Calculated properties

crystal; symmetry; system; method; result
orthorhombic titanium monosilicide; Pnma; Cr_Si center; DFT-r2SCAN; "Bader charge of Cr -0.67 e; magnetic moment of Cr 0 μB; relaxation volume 2.0 Å³; shortest Cr-Si distance 2.42 Å; shortest Cr-Ti distance 2.44 Å"
hexagonal niobium diboride; P6/mmm; Cr_Nb center; DFT-r2SCAN; "Bader charge of Cr 1.10 e; magnetic moment of Cr 2.71 μB; relaxation volume -2.4 Å³; shortest Cr-B distance 2.41 Å; shortest Cr-Nb distance 3.10 Å"